First-principles data

Calculations on substitutional sulfur on the oxygen site (2-fold site) in tetragonal HfMnAs2O8 (#119) (1 in 24) with HSE06 hybrid DFT (remark: not the ground state) yield a lattice constant c of 6.150 angstrom, an average distance from the dopant site to its nearest neighbor of 2.050 angstrom and a change in average atomic volume of 4.420 %. Calculations on tetragonal Ru4Mn2ScHf5 (#139) with r2SCAN meta-GGA (remark: doubtful: it includes the strain energy of another functional's geometry) yield a formation enthalpy of -0.57 eV atom⁻¹. With DFT (PBEsol), we obtain for substitutional cadmium on the silver site in monoclinic ZnAgPd3 (#12) (1 in 6) a D(E) averaged from about 0.4 eV below to about 0.4 eV above EF of 0.458 states/eV per atom. Calculations on Mo4Cr2S4AsSe7 (Cm) (middle pair) with PBEsol+DMFT yield a maximum dynamically screened moment of a d shell in the paramagnetic state of 0.992 μB and a maximum equal-time d-shell moment of 2.247 μB.